DFT results

Crystal	Space group	Functional	Result
Ca4Al2Si2O11	C2	r²SCAN+rVV10	ρ 3.65 g/cm3; decomposition energy ΔE_d (compound minus competing phases) 22 meV per atom; E_coh 6.37 eV atom⁻¹
Cu3Zn2Al	Cmmm	r2SCAN meta-GGA	ρ 7.68 g/cm3; decomposition energy ΔE_d (compound minus competing phases) 10 meV per atom; E_coh 3.20 eV atom⁻¹; electronic density of states at the Fermi level N(E_F) 0.19 per eV per atom
Al2SiSe	I-42d	r2SCAN meta-GGA	ρ 2.85 g/cm3; decomposition energy ΔE_d (compound minus competing phases) 71 meV per atom; E_coh 3.96 eV atom⁻¹
GdInSe2	R-3m	r2SCAN meta-GGA	ρ 6.12 g/cm3; decomposition energy ΔE_d (compound minus competing phases) 36 meV per atom; E_coh 4.34 eV atom⁻¹
LiCuGe	P-6m2	r2SCAN meta-GGA	ρ 5.58 g/cm3; decomposition energy ΔE_d (compound minus competing phases) 49 meV per atom; E_coh 3.31 eV atom⁻¹; electronic density of states at the Fermi level N(E_F) 0.26 per eV per atom
InGaO3 II	-	r2SCAN meta-GGA	ρ 6.71 g/cm3; decomposition energy ΔE_d (compound minus competing phases) -2 meV per atom; E_coh 4.72 eV atom⁻¹
CuMg2AlSe4	I-42m	r²SCAN+rVV10	ρ 4.00 g/cm3; decomposition energy ΔE_d (compound minus competing phases) 29 meV per atom; E_coh 3.87 eV atom⁻¹
Sc2CdN	Cmcm	r2SCAN meta-GGA	ρ 5.44 g/cm3; decomposition energy ΔE_d (compound minus competing phases) 50 meV per atom; E_coh 4.69 eV atom⁻¹; electronic density of states at the Fermi level N(E_F) 0.49 per eV per atom